Computed values

- gas-phase reaction Hf(N(CH3)2)3Cp + Si(NH2)4 → Hf(NHSi(NH2)3)(N(CH3)2)2Cp + HN(CH3)2, second reactant: a molecular model of an amino group; surface modeled: silicon nitride: transition-state theory with Eckart tunneling on ωB97M-V//ωB97X-D3(BJ) (remark: not checked against measurements; another of the model's groups binds in the highest saddle, which may lie too low; overstated, as the saddle lies below the reactants) log10 of the high-pressure-limit rate constant (cm³ molecule⁻¹ s⁻¹) at 100 °C -17.7, log10 of the high-pressure-limit rate constant (cm³ molecule⁻¹ s⁻¹) at 200 °C -17.6, log10 of the high-pressure-limit rate constant (cm³ molecule⁻¹ s⁻¹) at 300 °C -17.5, log10 of the high-pressure-limit rate constant (cm³ molecule⁻¹ s⁻¹) at 400 °C -17.3
- amorphous InGaZnO4 (cooled at 3 K/ps), O atom (bonded to 2 In, 1 Ga and 1 Zn; to 1 In, 1 Ga and 1 Zn without the defect; 3.50 Å from the defect) at interstitial H (charge -1; as a hydroxyl; nearest metals Zn at 2.5 Å, Zn at 2.6 Å, Ga at 2.7 Å, Zn at 2.8 Å and Ga at 3.2 Å): DFT (r2SCAN) (remark: not checked against measurements; a learned potential made the glass; metals trap two of the electrons, and in HSE06 such forms are almost never as stable as charge +1; includes a lasting rearrangement of the glass; without the cell's charged background, about 0.2 eV higher per unit of positive charge; with the core hole its sign may differ) O 1s BE shift (initial state only) vs. mean O BE of the defect-free film -0.20 eV, initial-state chemical shift of the O 1s XPS binding energy from the same atom's defect-free value -0.25 eV
- rutile germanium dioxide (space group P42/mnm), H_{i}-Ga_{Ge} associate, charge 0, C1 symmetry, local vibrational mode: the 2nd highest of 3, a bend or wag of H across its bond to O: PBEsol at r²SCAN's lattice ν_harm 1246 cm-1
- PZT 50/50 (Pb2ZrTiO6) (space group R3m), P_{i}, dopant-favourable growth limit, μ_P − μ_P(elemental) = -3.52 eV: r²SCAN with HSE06 band edges (remark: a lower state may be missing; the guest may have taken a host atom's site; not checked against measurements) ΔEf(q = -3) with the Fermi energy at the VBM 15.86 eV
- GaAs (F-43m) with C on 3.7% of the Ga sites (8.1×10²⁰ cm⁻³), periodic array of neutral dopants, at the undoped r2SCAN lattice: DFT (r2SCAN) average relative change in lattice parameter for an unconstrained cell -0.494 %, doping-induced linear strain coefficient β (ε = βN) -6.08 Å^3
- rutile titanium dioxide (space group P42/mnm), F_{O}, charge 0, spin 1/2, about Cs symmetry, nucleus: Ti with 6 O at 1.91 to 2.03 Å, 3.54 Å from the atom with the most spin: PBEsol on HSE06 geometries Voronoi atomic spin population ρ 0.030 electrons
- Pca2₁ HfO2, coherently strained (101) film, +3% biaxial, single ferroelectric domain, 1-axis long, 3-axis parallel to the fluorite-referenced polarization: DFT-PBEsol (remark: not checked against measurements) C11 235 GPa, C22 366 GPa, C33 359 GPa, C23 97 GPa, C13 53 GPa, C12 59 GPa
- fcc Ir Σ21(541)[-111] symmetric tilt GB: RPBE (remark: not checked against measurements; the work of separation may be too high; may not be converged) work of separation (W_sep) 3.56 J/m^2
- beta-silicon nitride, O_{i}, charge state -1, total spin 1/2, point group approx. Cs: r²SCAN on HSE06 geometries (remark: this charge is never the stable one) N↑ − N↓ summed over all N atoms 0.28 electrons, N↑ − N↓ summed over all O atoms 0.73 electrons, N↑ − N↓ summed over all Si atoms -0.01 electrons
- F* on Mo(110), fluorine overlayer of 5.3 atoms/nm² (3 per cell), most loosely bound atom at its most stable binding site, others left adsorbed: rev-vdW-DF2 vibrational wavenumber of F in the frozen host (lowest of its three modes) 130 cm-1, F vib. freq. (fixed host, 2nd highest of 3 modes) 190 cm-1, F local vibrational mode (LVM) frequency, highest of three, host frozen 366 cm-1
- rhodium (Rh) (space group Fm-3m), under (111)[1-10] shear, all other stress components relaxed: DFT (r2SCAN) stiffness of the softest long-wavelength acoustic mode at a shear strain of 12.2% 31.3 GPa
- Al8Mo3 (space group C2/m), 0.2 at.% Mo-rich, unit cell with β = 101°: RPBE + dilute-defect thermodynamics (remark: the same calculation in r2SCAN missed its lab check on diffusion in compounds; a lower path may exist) apparent activation energy for a-axis diffusion by the Mo vacancy mechanism at 300 °C, vacancy formation plus migration 6.82 eV, Ea = E_f + Em for diffusion along [100] mediated by Al antisite-vacancy pairs at 300 °C, effective value 11.07 eV, Ea = E_f + Em for diffusion along [100] mediated by Mo antisite-vacancy pairs at 300 °C, effective value 2.63 eV, effective Ea of diffusion by the divacancy mechanism at 300 °C, a direction, sum of formation and migration energies 6.99 eV, Ea,eff(Mo_i, ∥a, 300 °C), formation plus migration 4.68 eV